First-principles data

SrZnB2O5 in C2 / HSE06 hybrid DFT / calculated band gap 5.54 eV
NaCdSb in Pnma / HSE06 hybrid DFT / calculated band gap 0.62 eV
LiAgMnTe2 in Fdd2 / r²SCANh / calculated band gap 2.50 eV
Mg2AlTaO6 in R3 / DD-RSH-CAM with spin-orbit coupling / calculated band gap 7.91 eV
MgMnNbVO6 in R3 / r2SCAN meta-GGA / calculated band gap 0.78 eV
Na6O2Se in Fm-3m / HSE06 hybrid DFT / calculated band gap 1.59 eV
PbNi2TeO6 in Cmcm / HSE06 hybrid DFT / calculated band gap 3.93 eV
GdBe2 in Fd-3m / DFT (PBE) / calculated band gap 0.00 eV